{"compound": "monoclinic MgSiAsP", "space_group": "C2", "system": "I212121 order", "method": "DFT-PBEsol", "V/N [Å3/atom]": 22.0}
{"compound": "cubic NbPt", "space_group": "Pm-3m", "method": "r2SCAN+rVV10", "average DOS within approximately ±0.2 eV of the Fermi level [states/eV per atom]": 1.444, "average electron speed at the Fermi level [10⁵ m/s]": 4.599}
{"compound": "NbIrCoAl", "space_group": "P42/mmc", "method": "PBEsol+SOC", "average DOS within approximately ±0.2 eV of the Fermi level [states/eV per atom]": 0.574, "largest local magnetic moment (spin contribution) [μ_B]": 1.356, "maximum absolute site-resolved orbital moment m_orb [μ_B]": 0.012}
{"compound": "L10 FePd", "space_group": "P4/mmm", "method": "MACE-MPA-0 (machine-learned potential)", "V/N [Å3/atom]": 14.0}